Computed values

Within r2SCAN+U shifted to the HSE06 gap, Ni2O6SbSc (R3, rhombohedral) is found to have a refractive index at 589 nm (across c) of 2.07 and a refractive index at 589 nm (along c) of 2.05.
AgBr6KY (C2, monoclinic) was studied in r2SCAN+rVV10 shifted to the HSE06 gap, where its refractive index at 589 nm (along b) equals 1.72, its refractive index at 589 nm (at 16° from a) equals 1.71 and its refractive index at 589 nm (at 21° from c) equals 2.07.
CuKNaO10Si4 (P-1, triclinic) was studied in r2SCAN shifted to the HSE06 gap, where its refractive index at 589 nm (at 36° from b) equals 1.52, its refractive index at 589 nm (at 17° from a) equals 1.54 and its refractive index at 589 nm (at 32° from c) equals 1.55.
Within r2SCAN+rVV10 shifted to the HSE06 gap, FrP2S7V (C2, monoclinic) is found to have a refractive index at 589 nm (along c) of 2.15, a refractive index at 589 nm (along b) of 2.32 and a refractive index at 589 nm (perpendicular to the bc plane) of 2.38.
GaO8RbSe2 (P-3, trigonal) was studied in r2SCAN shifted to the HSE06 gap, where its refractive index at 589 nm (across c) equals 1.70 and its refractive index at 589 nm (along c) equals 1.69.
Within r2SCAN+U shifted to the HSE06 gap, O10Sr2W3 (C2/m, monoclinic) is found to have a refractive index at 589 nm (at 7° from a) of 2.20, a refractive index at 589 nm (nearly perpendicular to the ab plane) of 2.36 and a refractive index at 589 nm (at 7° from b) of 2.47.
Within r2SCAN+U shifted to the HSE06 gap, SrMnO2I (Cmcm) is found to have a refractive index at 589 nm (along a) of 2.02, a refractive index at 589 nm (along b) of 1.93 and a refractive index at 589 nm (along c) of 2.09.
Within r2SCAN shifted to the HSE06 gap, K3YbV2O8 (P-3m1) is found to have a refractive index at 589 nm (across c) of 1.72 and a refractive index at 589 nm (along c) of 1.77.
Within r2SCAN+U shifted to the HSE06 gap, SrCo(CO3)2 (P-1) is found to have a refractive index at 589 nm (perpendicular to the ab plane) of 1.58, a refractive index at 589 nm (at 6° from b) of 1.77 and a refractive index at 589 nm (at 23° from a) of 1.77.
Within r2SCAN+rVV10 shifted to the HSE06 gap, K4P4SnSr2 (Cc, monoclinic) is found to have a refractive index at 589 nm (at 24° from a) of 2.78, a refractive index at 589 nm (at 21° from c) of 2.80 and a refractive index at 589 nm (along b) of 2.83.
NdO4Pa (R-3m, rhombohedral) was studied in r2SCAN shifted to the HSE06 gap, where its refractive index at 589 nm (across c) equals 2.16 and its refractive index at 589 nm (along c) equals 2.20.
AuCdCsSe2 (Cmme, orthorhombic) was studied in r2SCAN+rVV10 shifted to the HSE06 gap, where its refractive index at 589 nm (along a) equals 2.49, its refractive index at 589 nm (along b) equals 2.50 and its refractive index at 589 nm (along c) equals 2.54.
Within r2SCAN+U+rVV10 shifted to the HSE06 gap, CdMn2Br6 (P-31m) is found to have a refractive index at 589 nm (across c) of 2.03 and a refractive index at 589 nm (along c) of 1.98.
AsCs4K2Sb (P-6m2, hexagonal) was studied in r2SCAN+rVV10 shifted to the HSE06 gap, where its refractive index at 589 nm (across c) equals 1.66 and its refractive index at 589 nm (along c) equals 3.26.
Within r2SCAN shifted to the HSE06 gap with spin–orbit coupling, SrBi2ZrO6 (R3) is found to have a refractive index at 589 nm (across c) of 2.41 and a refractive index at 589 nm (along c) of 2.32.
Within r2SCAN shifted to the HSE06 gap with spin–orbit coupling, Na3BiCl6 (C2) is found to have a refractive index at 589 nm (nearly perpendicular to the ab plane) of 1.87, a refractive index at 589 nm (at 8° from a) of 1.90 and a refractive index at 589 nm (along b) of 1.90.
Within r2SCAN+rVV10 shifted to the HSE06 gap, AcRb2SbTe4 (P2/m, monoclinic) is found to have a refractive index at 589 nm (nearly perpendicular to the ab plane) of 3.16, a refractive index at 589 nm (at 5° from a) of 3.75 and a refractive index at 589 nm (along b) of 4.18.
KCmMo2O8 (I-4, tetragonal) was studied in r2SCAN shifted to the HSE06 gap, where its refractive index at 589 nm (across c) equals 2.13 and its refractive index at 589 nm (along c) equals 2.07.
HfZrO4 (HZO) (I41md, tetragonal) was studied in r2SCAN shifted to the HSE06 gap, where its refractive index at 589 nm (across c) equals 2.20 and its refractive index at 589 nm (along c) equals 2.10.
NaLiCO3 (lithium sodium carbonate) (P-6, hexagonal) was studied in r2SCAN shifted to the HSE06 gap, where its refractive index at 589 nm (across c) equals 1.58 and its refractive index at 589 nm (along c) equals 1.42.
BaV2O4(SeO3)2·H2O (P21/c, monoclinic) was studied in r2SCAN shifted to the HSE06 gap, where its refractive index at 589 nm (at 38° from c) equals 1.98, its refractive index at 589 nm (at 36° from a) equals 2.13 and its refractive index at 589 nm (along b) equals 2.26.
Na2(NH3)3BC3N3 (Cmc21, orthorhombic) was studied in r2SCAN+rVV10 shifted to the HSE06 gap, where its refractive index at 589 nm (along a) equals 1.84, its refractive index at 589 nm (along b) equals 1.74 and its refractive index at 589 nm (along c) equals 1.66.
Within r2SCAN+rVV10 shifted to the HSE06 gap, C11H9ClN2O2 (P-1) is found to have a refractive index at 589 nm (at 49° from b) of 1.50, a refractive index at 589 nm (at 33° from a) of 1.96 and a refractive index at 589 nm (at 42° from b) of 2.13.
Within r2SCAN shifted to the HSE06 gap, Cs2F5Pd (P4/mmm, tetragonal) is found to have a refractive index at 589 nm (across c) of 1.58 and a refractive index at 589 nm (along c) of 2.56.